Computed values

* silicon, gold at a substitutional site (AuSi), overall spin moment 2 μB when the defect charge is +1, 1 μB when it is 0: r2SCAN (remark: the spin is unsure; a lower electronic state was found; other motions may carry the capture; such barriers missed their lab check, and real ones can be far lower) Marcus barrier for electron capture in charge state +1 0.91 eV
* BPSG dielectric containing three boron and two phosphorus atoms per 14 silicon atoms (represented by Si₂₈B₆P₄O₇₅), reaction B-O + NH3 → B-NH2 + H-O of one molecule with one B-O bond, at a single typical bond 1.35 Å long, where the attacked boron has 3 B–O bonds and the leaving oxygen has 1 O–B and 1 O–Si bonds 149° apart: r²SCAN+rVV10 (remark: the glass is a bond-switching model) transition-state ΔZPE with respect to the free molecule and the bare glass -0.01 eV, ZPVE contribution to the reaction energy ΔEr (w.r.t. the gas-phase reactant and guest-free glass) 0.08 eV
* amorphous SiO2 with 4.1 OH per nm², reaction O-H* + Ru(PhEt)(Et-chd) → O-Ru(PhEt)(Et-chd·H)* (Ru(PhEt)(Et-chd) = (1-ethyl-1,4-cyclohexadiene)(ethylbenzene)ruthenium) at a full inhibitor layer of (dimethylamino)trimethylsilane (bound by SiMe3(NMe2) + H* → SiC3H9* + C2H7N; 2.8 per nm²), less one molecule per cell,, 1.45 nm² cell: rev-vdW-DF2//r²SCAN+rVV10 (remark: not checked against measurements; an unconfirmed saddle; one patch of a glass that a learned potential made; the slab has a lower form) transition-state energy relative to the separated reactants 0.28 eV, activation barrier relative to the adsorbed state 1.05 eV, transition-state energy difference between the inhibited and uninhibited surfaces (inhibited − uninhibited, each at its best site) 0.92 eV
* first transition state in the aqueous cleavage of the Si-N bond of Si(NH2)2(OH)-NHSiH3 (a cluster model of silicon nitride) by HO2⁻ (keeping its O-O bond), 3 further explicit waters, etchant at 1 mol/L, associative path; at this point: Si-O forms: ωB97M-V/SMD//B3LYP-D4 WBI(Si–N_leaving) 0.72, IAO charge on the central Si atom 1.74 e, IAO atomic charge on the departing N atom -1.20 e, Wiberg index for the partially formed Si-O bond 0.16
* a-In-Ga-O (cation ratio In:Ga = 3:1), Ga atom (neighbours O at 1.78, 1.83, 1.87 and 1.88 Å; nearest metal In at 3.01 Å), quenched sample no. 4, free of defects: r²SCAN ΔSCF (remark: not checked against measurements; a learned potential made the glass) Ga 2p chemical shift in binding energy, referenced to the average of all Ga sites in the defect-free film 0.05 eV
* single ruthenium adatom on a pseudomorphic gold monolayer on ruthenium (0001): transition-state theory on PBEsol with r²SCAN+rVV10's prefactor (remark: not checked against measurements; the added element's arrangement is assumed; only a scale, as the barrier is under 3 kT) hopping rate per path in the easiest direction at 25 °C 2.4e+11 s⁻¹, hopping rate per path in the easiest direction at 100 °C 3.8e+11 s⁻¹, hopping rate per path in the easiest direction at 250 °C 6.5e+11 s⁻¹, hopping rate per path in the easiest direction at 400 °C 8.6e+11 s⁻¹
* first transition state in the aqueous cleavage of the Si-Si bond of Si(SiH3)2(OH)-SiH3 (a cluster model of silicon) by water, 4 further explicit waters, in pure water, associative path; at this point: Si-O forms and 2 H transfers: ωB97M-V/SMD//B3LYP-D4 bond order (Wiberg) of the Si–Si linkage to the departing fragment 0.93, IAO charge on the central Si atom 0.72 e, IAO atomic charge on the departing Si atom 0.31 e, Wiberg index for the partially formed Si-O bond 0.39
* the reactant complex of the gas-phase ligand exchange WF6 + AlH3 → WHF5 + AlH2F, singlet: ωB97M-V//ωB97X-D3(BJ) (remark: not checked against measurements) enthalpy change from the free reactants at 298 K -17.4 kJ/mol
* CH₃C(CH)NH₂* → CH₃C(C)NH₂* + H* on Rh(111): optB88-vdW//rev-vdW-DF2 (remark: not checked against measurements) reaction energy E_rxn, non-interacting separate adsorbates -0.11 eV
* WO₃(001) (monoclinic, clean surface), ordered monolayer of the sulfonic acid C12H26O3S (R-SO3H → RSO3* + H*, R = dodecyl, H* on a surface anion), 3.69 molecules/nm², 2 per cell: r²SCAN+rVV10 on rev-vdW-DF2 geometries (remark: not checked against measurements; protons moved, so the layer isn't quite the equation's product) energy of reaction per attached molecule starting from the unfunctionalised substrate and the gas (negative if downhill) -2.38 eV
* low-density non-crystalline InGaZnO₄ (mass density 5.53 g/cm³), O atom (bonded to 1 In, 1 Ga and 1 Zn at 1.85 to 2.10 Å), quenched sample no. 3, free of defects: r2SCAN (remark: such values missed their lab check; a learned potential made the glass) ¹⁷O quadrupolar coupling constant C_Q 5.53 MHz, quadrupolar asymmetry 0.31
* Sr-Ti codoped zincblende GaN with 8.33% and 8.33% of the cations replaced, respectively, fully relaxed Ga₄₀Sr₄Ti₄N₄₈ supercell, one special quasi-random structure: r²SCAN+rVV10 (remark: not checked against measurements) total energy relative to the wurtzite structure 16.8 meV per formula unit
* bare Mo(110), reaction C5H5* → C5H4* + H* (ligand's decomposition on a metal; following CpH → C5H5* + H), 1.12 nm² cell: r²SCAN+rVV10 R(C-H) in the transition-state geometry, bond broken 1.61 angstrom, minimum possible magnitude of the imaginary frequency at the saddle point 1115 1/cm
* the aqueous equilibrium [As(OH)3] + C4H6O6 ⇌ [As(C4H4O6)(OH)] + 2 H2O, ligand, in any protonation state: L-tartrate: LC-ωPBE-D3(BJ)/SMD//B3LYP-D4 with no outer waters (remark: not checked against measurements, and ωB97M-V/SMD's mean absolute error on binding constants is 8.1 log units) log10 equilibrium constant (25 °C) 1.5
* (110) surface of tungsten carrying 5.3 Cl per nm² on the terrace, etch step *WO2Cl + *Cl → WO2Cl2(g) (the W is an adatom, and takes Cl from the terrace), simulation cell with a 1.13 nm² cross-section parallel to the surface: r²SCAN+rVV10 r(W-Cl) at the TS, bond formed 2.62 angstrom, r‡(W-Cl), shorter of two cleaved bonds 2.99 angstrom, W-Cl distance at the transition state, a bond that the reaction breaks, longer of two 3.55 angstrom, lower bound on the imaginary frequency of the first-order saddle point 64 1/cm
* gas-phase dissociation In(EtCp)Me2 → InMe2 + EtCp: B2GP-PLYP-D3(BJ)//ωB97X-D3(BJ) (remark: not checked against measurements) bond dissociation energy D_0 2.67 eV